Simulation summary

DFT (r2SCAN) run on Ca1 Dy3 Ni6 O2 P6 [#99] finished: density = 7.05 g/cm³, energy above competing phases = 35 meV/atom, states at Fermi level = 0.37 per eV per atom
r2SCAN+rVV10 run on ordered Mg0.5Zn0.5SiP2 [#7] finished: density = 2.82 g/cm³, energy above competing phases = 18 meV/atom, cohesive energy = 3.85 eV/atom
DFT (PBEsol) run on Ni3Ge2 [P-6m2] finished: density = 8.43 g/cm³, energy above competing phases = 53 meV/atom, states at Fermi level = 0.45 per eV per atom
DFT (r2SCAN) run on Ba1 In2 La5 [#123] finished: density = 6.41 g/cm³, energy above competing phases = 47 meV/atom, cohesive energy = 3.65 eV/atom, states at Fermi level = 1.03 per eV per atom
DFT (r2SCAN) run on Al1 N1 O1 Zn1 [#156] finished: density = 4.63 g/cm³, energy above competing phases = 6 meV/atom, cohesive energy = 4.86 eV/atom
DFT (r2SCAN) run on C49 HfSi2 finished: density = 8.02 g/cm³, energy above competing phases = 12 meV/atom, cohesive energy = 5.82 eV/atom, states at Fermi level = 0.21 per eV per atom; vs measured: density 8.03 g/cm³ (theoretical density)
DFT (r2SCAN) run on Al1 Lu3 O9 Si1 Yb1 [#14] finished: density = 7.66 g/cm³, cohesive energy = 6.81 eV/atom
DFT (r2SCAN) run on Mg7Si2Bi2 [Fd-3m] finished: density = 3.83 g/cm³, energy above competing phases = 87 meV/atom, cohesive energy = 2.52 eV/atom
revTPSS run on Cu1 Fe3 [#225] finished: density = 8.49 g/cm³, states at Fermi level = 0.70 per eV per atom
rev-vdW-DF2 run on Bi1 Te4 [#166] finished: density = 7.20 g/cm³, energy above competing phases = 67 meV/atom, states at Fermi level = 0.61 per eV per atom
r2SCAN+U run on Ca1 Cu2 O3 [#51] finished: density = 5.02 g/cm³
DFT (r2SCAN) run on La3 Nb3 O14 Sr2 [#5] finished: density = 5.65 g/cm³, energy above competing phases = 33 meV/atom, cohesive energy = 6.73 eV/atom
DFT (r2SCAN) run on Co12 K4 Na1 Te12 [#65] finished: density = 5.37 g/cm³, cohesive energy = 3.36 eV/atom, states at Fermi level = 0.28 per eV per atom
DFT (r2SCAN) run on Sc3Fe [Cmcm] finished: density = 3.81 g/cm³, energy above competing phases = 80 meV/atom, cohesive energy = 4.17 eV/atom, states at Fermi level = 0.74 per eV per atom
DFT (r2SCAN) run on CdZnS4 [P21/c] finished: density = 4.38 g/cm³, energy above competing phases = 110 meV/atom, cohesive energy = 2.86 eV/atom
r2SCAN+rVV10 run on K2 P2 Pd1 [#63] finished: density = 3.19 g/cm³, energy above competing phases = -64 meV/atom, cohesive energy = 3.30 eV/atom; vs measured: density 3.142 g/cm³ (K2PdAs2 type, X-ray)
DFT (r2SCAN) run on Al1 Co1 O3 [#148] finished: density = 5.22 g/cm³, energy above competing phases = 49 meV/atom, cohesive energy = 5.64 eV/atom
DFT (r2SCAN) run on La1 Li3 Nb2 O12 Ti2 [#146] finished: density = 4.85 g/cm³, energy above competing phases = 40 meV/atom, cohesive energy = 6.30 eV/atom
DFT (r2SCAN) run on Bi1 Se1 [#225] finished: density = 8.32 g/cm³, energy above competing phases = 231 meV/atom, cohesive energy = 2.53 eV/atom, states at Fermi level = 0.76 per eV per atom; vs measured: Bi1 Se1 (nevskite, P-3m1): density 8.31 g/cm³ (from X-ray cell)
r2SCAN+D4 run on Ge1 I2 Y2 [#166] finished: density = 5.08 g/cm³, energy above competing phases = -58 meV/atom
DFT (r2SCAN) run on Bi1 Fe1 O6 Sr1 Ti1 [#7] finished: density = 6.69 g/cm³, energy above competing phases = 27 meV/atom, cohesive energy = 5.49 eV/atom
DFT (r2SCAN) run on Fe2CrWN4 [Cmcm] finished: density = 8.88 g/cm³, cohesive energy = 5.43 eV/atom, states at Fermi level = 0.203 per eV per atom
r2SCAN+rVV10 run on Bi2 K1 Tl1 [#164] finished: density = 7.30 g/cm³, cohesive energy = 2.27 eV/atom, states at Fermi level = 0.043 per eV per atom
r2SCAN+rVV10 run on Ba2PdTiO5 [P4/mmm] finished: density = 6.70 g/cm³, energy above competing phases = -3 meV/atom, cohesive energy = 5.90 eV/atom
DFT (r2SCAN) run on Zn16Zr15TiN32 [P1] finished: density = 5.68 g/cm³, energy above competing phases = 60 meV/atom, cohesive energy = 5.23 eV/atom
DFT (r2SCAN) run on L10 PdZn finished: density = 10.22 g/cm³, cohesive energy = 3.37 eV/atom, states at Fermi level = 0.204 per eV per atom
optB86b-vdW run on AgBiO2 [Aem2] finished: density = 8.74 g/cm³, energy above competing phases = 41 meV/atom
DFT (PBEsol) run on C3 Hf1 W1 Zr1 [#156] finished: density = 11.70 g/cm³, states at Fermi level = 0.26 per eV per atom
DFT (r2SCAN) run on TiNb2Al [P42/mmc] finished: density = 6.30 g/cm³, energy above competing phases = 51 meV/atom, cohesive energy = 5.52 eV/atom, states at Fermi level = 1.11 per eV per atom
rev-vdW-DF2 run on KWN2 [P4/nmm] finished: density = 6.41 g/cm³, energy above competing phases = 83 meV/atom, states at Fermi level = 0.18 per eV per atom
r2SCAN+rVV10 run on Br5 K1 Sn2 [#140] finished: density = 4.56 g/cm³, energy above competing phases = -15 meV/atom, cohesive energy = 3.05 eV/atom
vdW-DF-cx run on Ge2 S3 [#194] finished: density = 4.17 g/cm³, states at Fermi level = 0.268 per eV per atom